Calculated properties

| Crystal | Case | Functional | Remark | Effective U parameter (correlation energy) [eV] |
|---|---|---|---|---|
| hole-induced peroxide defect (self-trapped holes, net charge +2) in underdense amorphous InGaZnO4 (5.53 g/cm³) | on atoms within a few Å of an O site at the top of the valence band, originally bonded to Ga at 2.00 Å, Zn at 2.06 Å, In at 2.08 Å, In at 2.16 Å | DFT (r2SCAN) | a learned potential made the glass; not checked against measurements, and a related check on crystals missed; a single hole may be bound too weakly; one site in one model; includes a lasting rearrangement of the glass; a lower form of another sort isn't counted; the holes would rather be in the valence band | -0.15 |